First-principles data

Formula & Case & Theory & Remark & Result \\
\hline
V_O near the a-HfO$_2$/a-In$_3$GaZn$_2$O$_8$ interface & site in the amorphous In$_3$GaZn$_2$O$_8$ film, 6.6 Å off interface 2, bonds to 1 gallium, 1 indium and 1 zinc & TASK & one site in one model; a metastable level in HSE06; the glass itself may hold the carrier; the defect moves or rebonds away from this site; a nearby site is lower; a lower state of another sort isn't counted; the same calculation in HSE06 missed its lab check & ε(+1/0) − E$_{VBM}$, a-In$_3$GaZn$_2$O$_8$ 0.52 eV \\
V_In + H near the interface of a-Al$_2$O$_3$ on a-In$_3$GaZn$_2$O$_8$ & 2.3 Å from interface 1 on the amorphous In$_3$GaZn$_2$O$_8$ side & HSE06 & one site in one model; a metastable level; the glass itself may hold the carrier; the defect moves or rebonds away from this site; includes a wider rearrangement of the stack; this method missed its lab check & ε(-1/-2) − E$_{VBM}$, a-In$_3$GaZn$_2$O$_8$ 0.83 eV \\